{"compound": "B20 NiSi", "system": "Nb_Si, on 1 of 16 sublattice sites", "method": "HSE06 hybrid DFT", "density of states N(E) averaged over approximately EF ± 0.4 eV [states/eV per atom]": 0.271}
{"compound": "AuAg4In7", "space_group": "Amm2", "method": "TM", "density of states N(E) averaged over approximately EF ± 0.4 eV [states/eV per atom]": 0.380}
{"compound": "rhombohedral Pt₄PdS₈ (platinum palladium sulfide)", "space_group": "R3̄m", "system": "V_Pt⁰ (site 2 of 2), 26-atom supercell", "method": "r2SCAN meta-GGA", "density of states N(E) averaged over approximately EF ± 0.4 eV [states/eV per atom]": 0.205}
{"compound": "Mo3VSe3Te5", "space_group": "P3m1", "system": "neutral V-on-Se antisite (site 1 of 3), 36-atom cell", "method": "rVV10", "remark": "doubtful", "density of states N(E) averaged over approximately EF ± 0.4 eV [states/eV per atom]": 0.292, "spin polarisation near the Fermi level [%]": -4.93, "total magnetization of the cell [μ_B]": 1.601, "largest atomic spin magnetic moment [μ_B]": 0.808}